DFT results

hydroxylated α-Al2O3(0001), with 5.1 terminal OH and 5.1 bridging OH per nm², N atom (in C9H24HfN3; bonded to 2 C and Hf; one of 3 alike) of the adsorbed product of the step O-H* + Hf(NEtMe)4 → O-Hf(NEtMe)3* + HNEtMe, coverage 0.73 per nm² | r2SCAN on r2SCAN+rVV10 geometries (remark: the product may have lower forms) | Bader charge of N (ground state) -1.30 e | Bader charge of N (with the core hole, counting its charge) -1.21 e | adsorbate's gain of Bader electrons with the core hole (which overstates the charge transfer) 0.10 | range of the initial-state N 1s shifts over the like atoms (highest less lowest) 0.22 eV
gas-phase GaF<sub>3</sub>···GeH<sub>4</sub> adduct formed prior to ligand exchange to GaHF<sub>2</sub> and GeH<sub>3</sub>F, calculated as a singlet | r2SCAN-D4//ωB97X-D3(BJ) (remark: not checked against measurements) | enthalpy at 298 K relative to the separated reactants -38.5 kJ/mol
the reaction HCOOH* → HCOO* + H* on Ir(211) precovered with 1.6 (MeCp) per nm², 1.82 nm² cell | harmonic transition-state theory on rev-vdW-DF2 (remark: this method missed its lab check on clean surfaces' barriers) | log10 of the forward rate constant in s⁻¹ (200 °C) 12.6 | log10 of the forward rate constant in s⁻¹ (300 °C) 12.7 | log10 of the forward rate constant in s⁻¹ (400 °C) 12.8 | log10 of the backward rate constant in s⁻¹ (300 °C, per site at unit coverages) 1.7
the reaction CH3CH2OH* → CH3CHOH* + H* on Rh(111) precovered with 3.0 CH2CHCH2 per nm², 1.01 nm² cell | r2SCAN+rVV10//rev-vdW-DF2 (remark: the same calculation in rev-vdW-DF2 missed its lab check on clean surfaces' barriers; the slab's lower magnetic state isn't used; it binds differently on the clean surface) | energy of the transition state less that on the clean surface, both relative to the gas 0.18 eV
amorphous ternary oxide containing indium and zinc in a mole ratio of 1 to 3, Zn atom (bonded to 4 O; 2.68 Å from the defect) at an O vacancy holding two H (charge 0; as two H on metals; the missing O was bonded to 4 Zn; nearest metals Zn at 1.7 Å, Zn at 2.0 Å, Zn at 2.5 Å, Zn at 3.1 Å and Zn at 3.4 Å) | r2SCAN (remark: not checked against measurements; a learned potential made the glass; includes a lasting rearrangement of the glass; with the core hole its sign may differ) | initial-state Zn 1s binding-energy shift (relative to its element's mean in the defect-free film) 0.00 eV | initial-state Zn 1s binding-energy shift (relative to the same atom without the defect) 0.01 eV
3C-SiC in F-43m, Ca on C's site, charge +2, Ca relaxed off the site, no free-carrier scattering, 1e20 defects/cm³ | PBEsol (partly with r2SCAN force constants) + T-matrix and Boltzmann transport (remark: the same calculation in r2SCAN missed its lab check on dopants that give free carriers; the defect's scattering is probably a little low; from a small supercell, whose images affect the defect strongly) | mean phonon-defect scattering rate from the force-constant change alone (2 THz) 0.59 ns⁻¹ | mean phonon-defect scattering rate from the force-constant change alone (3 THz) 5.2 ns⁻¹ | mean phonon-defect scattering rate from the force-constant change alone (4 THz) 82 ns⁻¹ | mean phonon-defect scattering rate from the force-constant change alone (6 THz) 150 ns⁻¹ | mean phonon-defect scattering rate from the force-constant change alone (8 THz) 190 ns⁻¹ | mean phonon-defect scattering rate from the force-constant change alone (12 THz) 160 ns⁻¹
homogeneous gas-phase protolytic reaction between In(CH<sub>3</sub>)<sub>3</sub> and H<sub>2</sub>O<sub>2</sub> producing In(CH<sub>3</sub>)<sub>2</sub>(OOH) and CH<sub>4</sub> | PW6B95-D3(BJ)//ωB97X-D3(BJ) (remark: the same calculation in ωB97M-V missed its lab check on activation energies) | activation enthalpy at 298 K (from separated reactants, singlet path) 29.0 kJ/mol
amorphous In<sub>2</sub>O<sub>3</sub> (a-In<sub>2</sub>O<sub>3</sub>), O atom (neighbours In at 2.07 Å (which has 5 O), In at 2.15 Å (5 O), In at 2.21 Å (6 O), In at 2.30 Å (6 O)), quenched structure 5, no defects | LAK ΔSCF on r2SCAN geometries (remark: not checked against measurements; a learned potential made the glass) | core-level O 1s binding-energy shift (relative to its element's mean in the defect-free film) 0.22 eV
zirconium silicate (ZrSiO<sub>4</sub>) in I4<sub>1</sub>/amd, silicon–oxygen divacancy (V<sub>Si</sub>–V<sub>O</sub>), charge -3, spin 1/2, about Cs symmetry, nucleus: O with 1 Si at 1.62 Å and 2 Zr at 2.15 to 2.25 Å, 2.15 Å from the atom with the most spin | HSE06 | isotropic ¹⁷O hyperfine coupling a -33.9 MHz | axial ¹⁷O hyperfine coupling b (A∥ = a + 2b) -1.62 MHz | quadrupole coupling eQVzz/h of ¹⁷O -2.72 MHz | field-gradient asymmetry η 0.86 | net spin on the atom (in its Voronoi cell) 0.019 electrons | net s spin on the atom (in its PAW sphere) 0.004 electrons
Si-Si oxidation by H<sub>2</sub>SO<sub>5</sub>(aq) at SiH(OH)-Si (edge of H-passivated Si10 cage, Si(100) cluster model), +3 explicit H2O, [preassociated etchant] = 1 M, stepwise oxidation | r2SCAN-D4/SMD//B3LYP-D4 (remark: this method missed its lab check; the change with temperature is unreliable) | log10 of the Eyring rate per bond in s⁻¹ (80 °C, 1 mol/L of preassociated etchant) 0.2 | log10 of the Eyring rate per bond in s⁻¹ (130 °C, 1 mol/L of preassociated etchant) 0.5
a shorted capacitor of polar (Pca21) Hf0.5Zr0.5O2 (001) between N-ended TiN(111) electrodes, 10 cation planes thick, ordered alloy, rock-salt TiN strained to fit the film, abrupt single-domain model, polarization counted from cubic fluorite | r2SCAN+rVV10 (remark: the same calculation in HSE06 missed its lab check; an electrode reconstructed) | electron barrier (interface that the polarization points away from) 2.61 eV | electron barrier (interface that the polarization points toward) 4.27 eV | hole barrier (interface that the polarization points away from) 2.01 eV | hole barrier (interface that the polarization points toward) 0.36 eV
the reaction Al(CH3)2Cl2* → Al(CH3)Cl2* + CH3* on Al/Cu-terminated η2-CuAl(001) (axes b < c < a) | r2SCAN+rVV10//rev-vdW-DF2 (remark: the same calculation in rev-vdW-DF2 missed its lab check) | activation barrier from the adsorbed reactant 0.34 eV
the reaction MoH2(EtCp)2* → MoH2(cyclo[C(CHCH3)CHCHCHCH])(EtCp)* + H* on Mo(110) precovered with 1.7 (EtCp) per nm², 1.75 nm² cell | rev-vdW-DF2 | C-H distance in the transition state (breaking bond) 1.61 Å | magnitude of the transition state's imaginary frequency (rigid slab) 1026 cm-1 | net Bader charge on the adsorbate in the transition state -1.78 e | zero-point correction to the forward barrier -0.16 eV
interstitial-type O defect near the boundary of non-crystalline HfO<sub>2</sub> on non-crystalline In<sub>2</sub>O<sub>3</sub>, in a-In<sub>2</sub>O<sub>3</sub>, 1.0 Å from interface 1, bonded to 1 Hf + 2 In for q = +2 and 2 Hf + 2 In for q = -2 | TASK (remark: one site in one model; shallow levels aren't counted; the defect moves or rebonds away from this site; its depth differs with its charge) | stable charge with the Fermi level at the VBM of amorphous In2O3 2 e | stable charge with the Fermi level at the CBM of amorphous In2O3 -2 e
elementary step SiH<sub>2</sub>I<sub>2</sub>* → SiH<sub>2</sub>I* + I* on Mo<sub>3</sub>Si(110) (Si termination) with CO pre-adsorbed at 3.0 per nm², in-plane cell area 1.35 nm² | harmonic transition-state theory on RPBE//rev-vdW-DF2 | log10 of the reaction probability per collision from the gas (300 °C, if the layer doesn't block it) -0.3
GaAlAs<sub>2</sub>:S (P-4m2, 6.25% of As sites, [S] = 1.4×10²¹ cm⁻³), ordered alloy, periodically repeated neutral dopants, lattice constants fixed at the undoped r2SCAN values, no SOC | r2SCAN (remark: not checked against measurements) | shift on doping of the lowest level into which the conduction band edge splits -0.216 eV | spectral weight of the lowest level into which the conduction band edge splits 47 % | shift on doping of the second-lowest level into which the conduction band edge splits -0.066 eV | spectral weight of the second-lowest level into which the conduction band edge splits 49 %